## CsCl2 (I4/mmm), (100) surface, 9.4 Å film
LDA results
conduction band minimum below the vacuum level: 3.7 eV

## Ge9C (Imm2), (100) surface, 3.8 Å film
r2SCAN results
conduction band minimum below the vacuum level: 4.3 eV

## CdZnTe2 (Pmc21), (110) surface, 7.7 Å film
HSE12 results
ionization potential (IP): 5.9 eV

## Mo3Al8 (C2/m), iron on the molybdenum site (Fe_Mo) (12-fold site), substituted fraction x = 1/9
r2SCAN results
density of electronic states g(E) within roughly 0.4 eV on either side of the Fermi level: 0.187 states/eV per atom
spin polarisation of the electronic states near the Fermi level: 7.66 %
cell spin magnetic moment: 1.994 μ_B
maximum local spin moment: 2.212 μ_B

## Ag6SnBi (P4/mmm)
LDA (VWN) results
density of electronic states g(E) within roughly 0.4 eV on either side of the Fermi level: 0.284 states/eV per atom

## Nb5B2P (I4/mcm), selenium on the phosphorus site (Se_P), 12.5% Se substitution
r2SCAN+SOC results
density of electronic states g(E) within roughly 0.4 eV on either side of the Fermi level: 0.270 states/eV per atom

## Ta2CrWN2 (P4mm)
PBEsol results
mean atomic volume: 12 Å³/atom

## BaLaPt8B2 (P6/mmm), neutral carbon at an interstitial site (C_i), simulation box of 36 atoms
r2SCAN results
density of electronic states g(E) within roughly 0.4 eV on either side of the Fermi level: 0.360 states/eV per atom